DFT results

Compound; Space group; System; Method; Remark; Result
Cu(111) (clean surface); -; "C atom (bonded to 3 H and N; one of 3 alike) of intact adsorbed AlH3(NMe3), 1.14 nm⁻² coverage"; r2SCAN ΔSCF on r2SCAN+rVV10 geometries; "not checked against measurements; at best metastable, as a reacted form is lower; the hole is probably overscreened in this small cell; a charge-transfer final state, so the main line may lie higher"; "core-level C 1s binding-energy shift (relative to C bonded to 3 H and N in gaseous AlH3(NMe3), after adding the adsorbate-free surface's work function) -0.05 eV; final-state (screening) part of the C 1s shift (relative to C bonded to 3 H and N in gaseous AlH3(NMe3), after adding the adsorbate-free surface's work function) -1.42 eV"
β-Ga2O3; C2/m; Ca on Ga's site next to Cl on O's site, charge +1, spin 1/2, on the O site with 3 Ga at a mean 1.91 Å and the Ga site with 6 O at a mean 2.00 Å, about C1 symmetry, nucleus: O with 2 Ga at 1.91 to 2.07 Å and 1 Ca at 2.36 Å, with the most spin; hybrid DFT (HSE06); -; local p-channel spin population (PAW-sphere projection) 0.692 electrons
a-InGaZnO (In:Ga:Zn = 4:1:1); -; "O atom (bonded to 4 In; 3.96 Å from the defect) at interstitial H (charge -1; as a hydroxyl; nearest metals Zn at 2.4 Å, In at 2.5 Å, Zn at 2.7 Å, In at 2.8 Å and In at 3.0 Å)"; DFT (r2SCAN); "such values missed their lab check; a learned potential made the glass; it may ionize in a larger cell; metals trap two of the electrons, and in HSE06 such forms are almost never as stable as charge +1"; "¹⁷O NMR quadrupolar coupling parameter C_Q -2.84 MHz; η (EFG) 0.34"
breaking of the Mo-O bond in a cluster model of MoO₃, MoO₂(OH)-OMoO₂OH, on reaction with OH⁻ in the aqueous phase; -; hydrolytic pathway, 1 M etchant, 4 added explicit waters; PBE0-D3(BJ)/SMD//B3LYP-D4; "this method missed its lab check; the metal has fewer neighbors than in many solids, so may react far more easily than its film; the metal may hold too few waters; ωB97M-V's barriers on metals are below measured ones; forms with a further bridge, which can be much lower, were left out"; "Gibbs free energy of activation ΔG‡ at 25 °C for the greatest climb from the reactants or any previously reached minimum 57.8 kJ mol⁻¹; common logarithm of the transition-state theory (TST) rate per bond per second in 1 molar etchant at 25 °C 2.7"
bare Re(0001); -; reaction TiCl4 → TiCl3* + Cl* (dissociative adsorption), 1.05 nm² cell; r2SCAN+rVV10; "this method missed its lab check on barriers; a higher saddle may lie on the way; other bonds change too; the saddle covers only a later part of the step; the saddle covers only part of the step"; reverse reaction barrier 0.24 eV
amorphous In-Zn oxide (In:Zn = 1:5); -; O atom (bonded to 1 In and 2 Zn at 1.90 to 2.09 Å), defect-free, quenched sample 3; LAK on r2SCAN geometries; "such values missed their lab check; a learned potential made the glass"; ¹⁷O NMR quadrupolar coupling parameter C_Q 2.40 MHz
wurtzite GaN; P63mc; F on N's site next to Fe on Ga's site, charge +1, spin 2, about Cs symmetry, nucleus: N with 3 Ga at 1.91 to 1.94 Å and 1 Fe at 1.95 Å, 1.95 Å from the atom with the most spin; hybrid DFT (HSE06); -; local p-channel spin population (PAW-sphere projection) 0.043 electrons
reaction Si3H8* → SiH3SiH2* + SiH3* on Co/Si-terminated CoSi(100) precovered with 3.2 Me-amd per nm²; -; 1.56 nm² cell, Me-amd: N,N'-dimethylacetamidinate; rev-vdW-DF2; "this method missed its lab check on clean surfaces' barriers; it may split as it lands; the layer has a lower arrangement that the search missed; the barrier may be far too high, as the path may not begin at the reactant's lowest pose; the barrier may be too low, as DFT didn't follow the whole path"; activation energy from the adsorbed reactant 1.78 eV
Si; -; Bi-S pair (Bi_Si–S_Si), most favourable atomic arrangement for each defect charge; DD-r2SCAN; -; "P_min (q = 0), lowest principal value of the elastic dipole tensor Pij (P > 0 for expansion) 4.8 eV; middle principal value of the elastic dipole tensor Pij at q = 0 (positive = expands the crystal) 4.8 eV; highest principal component of the elastic dipole tensor, P_max (charge state 0, positive for expansion of the host) 13.8 eV"
CH₃CH₂C* → CH₃CHC* + H* on Al/Cu-terminated θ-CuAl₂(101); -; -; rev-vdW-DF2; this method missed its lab check; activation energy from the adsorbed reactant 0.98 eV
unpassivated (110) face of rutile-structured TiO₂; -; ordered monolayer of the thiol C2H6S (R-SH → RS* + H*, R = ethyl, H* on a surface anion), 2.61 × 10¹⁴ molecules/cm², 1 per cell; r2SCAN+rVV10 on rev-vdW-DF2 geometries; "not checked against measurements; sensitive to the slab's thickness; protons moved, so the layer isn't quite the equation's product"; SAM formation energy per molecule vs the unfunctionalized surface and gas-phase precursor (negative if exothermic) -1.13 eV
clean a-InGaZnO₄; -; "band of the umbrella of CH3 bonded to Al (the lower in wavenumber of 2 such; one mode per cell) at the reacting site before the step AlMe2* → AlMe* + Me* (earlier: AlMe3 monomer dissociates at its bond to Me), simulation cell of 1.2 nm²"; DFT-PBEsol; "not checked against measurements; one small patch, and a learned potential made the glass"; IR band intensity per simulation cell (electric field along the surface normal) 0.6 km/mol
monoclinic O₂Zr; P2₁/c; Mg-Y pair (Mg_Zr–Y_Zr), most favourable atomic arrangement for each defect charge; DFT (r2SCAN); not checked against measurements; "relaxation volume for q = -1, EF at the VBM 7.9 Å^3; relaxation volume in charge state -1 with the Fermi level at the conduction band minimum 7.7 Å^3; rate of change of the formation energy with equibiaxial tensile strain in (001), charge -1, Fermi level at the top of the valence band -123 meV/%; first derivative of the defect formation energy with respect to tensile strain, [100] uniaxial stress, q = -1, Fermi level pinned at the top of the valence band -141 meV/%"
AlH(CH₃)₂* → Al(CH₃)₂* + H* step on Al/Ni-terminated NiAl(110) carrying 3.0 preadsorbed N,N'-dimethylacetamidinate (Me-amd) ligands per nm²; -; 1.64 nm² cell, Me-amd: N,N'-dimethylacetamidinate; r2SCAN+rVV10//rev-vdW-DF2; the same calculation in rev-vdW-DF2 missed its lab check on clean surfaces' barriers; "activation energy from the adsorbed reactant 0.00 eV; reverse barrier referenced to the products adsorbed separately 0.62 eV; TS energy vs. gas-phase reactant -1.43 eV"
bare β-Mo2N(001); -; recoil ejection of Mo from the surface, Mo sitting 0.43 Å below the top atom, 2-fold coordinated to substrate N, kicked straight out along the normal, lateral cell area 1.44 nm², 0 K; r2SCAN molecular dynamics; "not checked against measurements; from the kinematics of one elastic head-on hit from behind, so not a sputtering threshold"; "He ion energy required to give the threshold recoil in a head-on elastic collision 49.6 eV; Ne ion energy required to give the threshold recoil in a head-on elastic collision 13.3 eV; Ar ion energy required to give the threshold recoil in a head-on elastic collision 9.19 eV; Kr ion energy required to give the threshold recoil in a head-on elastic collision 7.67 eV; Xe ion energy required to give the threshold recoil in a head-on elastic collision 7.82 eV; electron energy Ee required to produce the threshold recoil in a head-on elastic collision 265 keV"
surface reaction CHCCHCH(O)CC_ads → CHCCHCHO_ads + C2_ads over Rh(100); -; -; r2SCAN+rVV10//rev-vdW-DF2; not checked against measurements; reaction energy with each species adsorbed separately -0.03 eV
amorphous InGaO_x (In/Ga = 1/1); -; "In atom (bonded to 5 O; to 6 O without the defect; 3.68 Å from the defect) at an O vacancy with one H 3.7 Å away (charge -1; as H on metal; the missing O was bonded to 1 In and 2 Ga; the metals nearest to the vacant site are In at 1.5 Å, In at 2.0 Å, In at 2.4 Å, In at 3.3 Å and Ga at 3.3 Å)"; DFT (r2SCAN); "such values missed their lab check, which had only other elements; a learned potential made the glass; it may ionize in a larger cell; metals trap two of the electrons, and in HSE06 such forms are almost never as stable as charge +1"; "indium-115 quadrupolar coupling C_Q 274 MHz; η (EFG) 0.65"
non-crystalline GeSe; -; reaction Ge-Ge + CH3OH → Ge-OCH3 + H-Ge of one molecule with one Ge-Ge bond, at one representative 2.72 Å bond, attacked Ge coordinated to 2 Se and 1 Ge, leaving Ge coordinated to 2 Se and 2 Ge at 114°, 115° and 127° to that bond; transition-state theory on r2SCAN+rVV10; "not checked against measurements; a learned potential made the glass; no tunnelling or back reaction"; "log10 prefactor (s⁻¹, incl. ZPE term, 25 °C) 14.8; common logarithm of the rate constant in s⁻¹ at T = 400 °C, given a molecule neighboring the bond 3.6; log10 prefactor (s⁻¹, incl. ZPE term, 400 °C) 13.5; common logarithm of the rate constant in s⁻¹ at T = 900 °C, given a molecule neighboring the bond 7.5; log10 prefactor (s⁻¹, incl. ZPE term, 900 °C) 13.2"
amorphous GaZnO_x (Ga/Zn = 1/1); -; O atom (bonded to 1 Ga and 2 Zn at 1.82 to 1.96 Å), defect-free quenched configuration #4; LAK on r2SCAN geometries; "such values missed their lab check; a learned potential made the glass"; ¹⁷O NMR quadrupolar coupling parameter C_Q 4.61 MHz
reaction Si₃H₈* → SiH₃SiH₂SiH₂* + H* on Si-terminated NiSi₂(111) precovered with 7.8 CO per nm²; -; A = 1.15 nm²; RPBE//rev-vdW-DF2; "the surface itself rearranges; the layer rearranges into a lower form than its reference; an adsorbed state may be short-lived; the layer has a lower arrangement that the search missed; counts from the reactant's rearranged layer; the top may be too high, as its layer is in a higher form than the reactant's; the layer is metastable; the reactant is unbound in this method, so this means little"; activation energy from the adsorbed reactant 1.25 eV
clean β-Si₃N₄(101̄0) slab; -; "surface Si atom (bonded to 3 N, and to S of the adsorbate; 0.3 Å above the adsorbate-free surface's top heavy atom) beside intact adsorbed EtSH, 0.76 nm⁻² coverage"; HSE06 ΔSCF on r2SCAN+rVV10 geometries; its lab check passed, but had no case like this; "binding energy Eb of the silicon 2p3/2 level with respect to the vacuum level of the surface without adsorbates (calibrated to one measured line) 108.12 eV; Si 2p3/2 binding energy shift relative to the substrate peak 0.69 eV"
platinum at the coincidence-lattice interface of copper (111) with the tantalum-terminated (0001) face of WC-type TaN; -; substitutional at the Cu site under greatest compression, 0.66 nm² per solute, 4:3 supercell matching, rotation 30°, in-plane strain in TaN of -0.6% and -0.6%; DFT (r2SCAN); "not checked against measurements; an idealized interface, with no sites tried inside the TaN"; E_seg vs. substitutional solute in bulk Cu (E_seg < 0: segregation favored) 0.00 eV
Ta monomer on W(211); -; -; DFT-PBEsol; -; exchange-reaction energy with a surface atom 0.006 eV
amorphous Ga-Zn oxide (Ga:Zn = 2:1); -; "O atom (neighbours Ga at 1.84 Å (which has 4 O), Ga at 1.88 Å (4 O), Ga at 1.92 Å (5 O); 1.85 Å from the defect) at an O vacancy (charge +2; the missing O was bonded to 2 Ga and 1 Zn; nearest metals Ga at 1.9 Å, Ga at 2.2 Å, Zn at 2.5 Å, Ga at 3.4 Å and Ga at 3.5 Å), 1 eV broadening, energy scale calibrated to ZnO's measured peak"; r2SCAN with a full core hole; "such values missed their lab check; a learned potential made the glass"; "oxygen K-edge XAS onset (0.25 Mb cross-section threshold) 533.19 eV; centre of gravity of the oxygen K-edge X-ray absorption spectrum over 528–548 eV 538.88 eV; O K-edge XAS peak position (1st of 2 peaks) 535.2 eV; O K-edge XAS peak position (peak 2 of 2) 545.9 eV"
initially bare tetragonal SrTiO3(001), SrO-ended, after replacing 9.9 O per nm² by S; -; reaction O(surface) + H2S(g) → S(surface) + H2O(g), cell area 1.21 nm²; (RPA+rSE)@PBEsol//r2SCAN+rVV10; "not checked against measurements; rSE may overbind here; the slab may be too thin; this coverage is unstable against its neighbours, or a lower structure was missed"; mean ΔE_rxn from zero up to this coverage 0.21 eV
amorphous In-Ga-Zn oxide (In:Ga:Zn = 1:4:1); -; "Ga atom (bonded to 4 O; to 5 O without the defect; 2.33 Å from the defect) at interstitial H (charge -1; as a hydroxyl; nearest metals Ga at 2.3 Å, Ga at 2.5 Å, Ga at 2.5 Å, Ga at 2.9 Å and In at 3.3 Å)"; HSE06 on r2SCAN geometries; "such values missed their lab check; a learned potential made the glass; metals trap two of the electrons, and in HSE06 such forms are almost never as stable as charge +1; includes a lasting rearrangement of the glass"; C_Q (e²qQ/h) of ⁷¹Ga -11.7 MHz
non-crystalline ZrSiO₄; -; one H2 molecule; transition-state theory on rev-vdW-DF2 on r2SCAN+rVV10 geometries; "not checked against measurements; a learned potential made the glass; uncertain by an order of magnitude or more; a real film may be far more permeable"; "decadic logarithm of the gas permeability coefficient in mol/(m s Pa), low-concentration limit, 25 °C, median of 5 model cells -32.1; decadic logarithm of the gas permeability coefficient in mol/(m s Pa), low-concentration limit, 200 °C, median of 5 model cells -25.2; decadic logarithm of the gas permeability coefficient in mol/(m s Pa), low-concentration limit, 400 °C, median of 5 model cells -21.6; decadic logarithm of the gas permeability coefficient in mol/(m s Pa), low-concentration limit, 900 °C, median of 5 model cells -18.0"
the reaction TiO(CH3CH(CH3)O)* → Ti(CH3CH(CH3)O)* + O* on N/Ti-terminated TiN(100); -; -; rev-vdW-DF2; this method puts whole depositions too far uphill; reaction energy with each species adsorbed separately 2.44 eV
Ruddlesden-Popper Sr5Ti4O13 with 1 Sn for Ti in 2 formula units; -; stress-free, space group C2; r2SCAN+rVV10; not checked against measurements; "O-projected weight of the valence band edge 0.98; Ti contribution to the conduction band minimum 0.95"
AlP (F-43m) with Se on 3.12% of the P sites (7.6×10²⁰ cm⁻³); -; periodic array of neutral dopants, at the undoped r2SCAN lattice, no spin-orbit coupling; DFT (r2SCAN); not checked against measurements; root-mean-square matrix element for electron scattering by dopants, multiplied by the cell volume, at wavevector transfer 1.15 Å⁻¹ and 0.00 eV from the band edge 69 eV Å³
cyclo[C(CO)CHCHCHCH](ads) on Pt(111); -; -; r2SCAN+rVV10//rev-vdW-DF2; the same calculation in rev-vdW-DF2 missed its lab check on binding energies; "ΔG of adsorption at 200 °C and a pressure of 10 Pa, harmonic adsorbate model -2.28 eV; ΔG of adsorption at 300 °C and a pressure of 10 Pa, harmonic adsorbate model -1.97 eV; ΔG of adsorption at 400 °C and a pressure of 10 Pa, harmonic adsorbate model -1.66 eV"
an O vacancy holding one H in amorphous In-W oxide (In:W = 5:1); -; mean over 3 sites with 3 In around the site, Fermi level at the conduction band minimum, against ½O2 and ½H2; hybrid DFT (HSE06); "a learned potential made the glass; not checked against measurements; single trapped electrons weren't searched, and may be lower in hybrids; some of its traps are shallow in r2SCAN, and may ionise in a larger cell"; E_f (q = -1) 4.04 eV